DFT results

Q: What does LAK on r2SCAN geometries give for an H atom (of a hydroxyl; nearest O at 0.978 and 1.82 Å; its O has Zn at 1.97 Å (which has 5 O), In at 2.14 Å (6 O)) at interstitial H (charge -1; as a hydroxyl; nearest metals Zn at 2.5 Å, In at 2.7 Å, In at 2.9 Å, Zn at 3.0 Å and In at 3.4 Å) in low-density a-InGaZnO4 model with ρ = 5.24 g·cm⁻³ (remark: such values missed their lab check, which had only other elements; a learned potential made the glass; the structure isn't a minimum in HSE06; it may ionize in a larger cell; metals trap two of the electrons, and in HSE06 such forms are almost never as stable as charge +1)?
A: The nuclear quadrupole coupling constant C_Q of ²H is 0.252 MHz and the η (EFG) is 0.09.